Fe_4 on O-terminated TiN(111), O filling every site of the next N layer, lowest-energy structure lying parallel to the surface; r2SCAN+rVV10 (remark: an idealized termination); minimum intra-cluster Fe-Fe bond length: 2.24 Å; shortest distance to a surface O atom: 1.89 Å; net atomic charge summed over the cluster, Bader method: 1.90 e; total Hirshfeld spin moment of the cluster: 14.0 μ_B; adhesion energy relative to the free cluster frozen in its supported geometry (positive = bound): 5.42 eV